First-principles data

Cl in fcc Cu (at the Σ3 (112)[1-10] STGB), dopant on Cu site, 3.19 dopant atoms/nm² by r2SCAN meta-GGA => shortest Cl-Cu distance 2.35 Å, Bader charge of the Cl solute -0.60 e, expansion normal to the boundary, relative to the clean one 0.45 Å